First-principles data

formula	symmetry	method	remark	bulk modulus B [GPa]
Co₃Rh₅	P4/mmm	DFT-r2SCAN	doubtful	218
CuBGeS₄	I4̄	PET-MAD-S 1.6 (machine-learned potential)	-	65